DFT-r2SCAN gives an O atom (bonded to 2 In and 1 Zn; 3.69 Å from the defect) at an O vacancy (charge 0; the missing O was bonded to 1 In, 1 Ga and 1 Zn; nearest metals Ga at 1.7 Å, Zn at 1.8 Å, In at 2.4 Å, Zn at 3.2 Å and In at 3.4 Å) in amorphous InGaZnO4 (remark: not checked against measurements; a learned potential made the glass; with the core hole its sign may differ) an O 1s binding energy shift in the initial-state approximation, relative to the O mean in the pristine film of -0.45 eV and an initial-state O 1s core-level binding energy shift relative to the same atom in the defect-free structure of 0.07 eV. DFT-r2SCAN predicts that an O atom (bonded to 1 In, 1 Ga and 2 Zn; 2.59 Å from the defect) at an O vacancy holding one H (charge -1; as H on metal; the missing O was bonded to 1 Ga and 3 Zn; nearest metals Ga at 1.7 Å, Zn at 2.0 Å, Zn at 2.7 Å, Zn at 3.1 Å and Zn at 3.2 Å) in amorphous phase of In-Ga-Zn-O with 1:3:6 cation stoichiometry (remark: not checked against measurements; a learned potential made the glass; it may ionize in a larger cell; metals trap two of the electrons, and in HSE06 such forms are almost never as stable as charge +1; without the cell's charged background, about 0.2 eV higher per unit of positive charge; with the core hole its sign may differ) has an O 1s binding energy shift in the initial-state approximation, relative to the O mean in the pristine film of 0.43 eV and an initial-state O 1s core-level binding energy shift relative to the same atom in the defect-free structure of 0.34 eV. DFT-r2SCAN gives an O atom (bonded to 3 In and 1 Zn; 2.97 Å from the defect) at an O vacancy holding two H (charge +2; as one H on metal and a hydroxyl; the missing O was bonded to 1 In and 2 Ga; nearest metals Ga at 2.0 Å, In at 2.0 Å, Ga at 2.5 Å, Zn at 3.5 Å and Ga at 3.5 Å) in amorphous phase of In-Ga-Zn-O with 2:3:1 cation stoichiometry (remark: not checked against measurements; a learned potential made the glass; without the cell's charged background, about 0.2 eV higher per unit of positive charge; with the core hole its sign may differ) an O 1s binding energy shift in the initial-state approximation, relative to the O mean in the pristine film of 0.65 eV and an initial-state O 1s core-level binding energy shift relative to the same atom in the defect-free structure of 0.09 eV. DFT-r2SCAN predicts that an O atom (bonded to 3 In and 1 Ga; 3.32 Å from the defect) at interstitial H (charge -1; as H on metal; nearest metals In at 1.9 Å, Zn at 2.0 Å, In at 2.0 Å, Ga at 3.2 Å and In at 3.5 Å) in amorphous phase of In-Ga-Zn-O with 4:1:1 cation stoichiometry (remark: not checked against measurements; a learned potential made the glass; usually not the lowest form at this charge; without the cell's charged background, about 0.2 eV higher per unit of positive charge; with the core hole its sign may differ) has an O 1s binding energy shift in the initial-state approximation, relative to the O mean in the pristine film of -0.29 eV and an initial-state O 1s core-level binding energy shift relative to the same atom in the defect-free structure of 0.01 eV.